Calculated properties

formula & symmetry & system & functional & density of states within about 0.2 eV of the Fermi level [states/eV per atom] \\
\hline
tetragonal YTiPt & P4/nmm, tetragonal & on the lattice of YScPt & LDA & 1.048 \\